Simulation summary

Crystal, Space group, Method, Largest Stoner product
scandium tin oxide Sc₆Sn₂O, "P3̄m1, #164", linear response in LDA, 0.91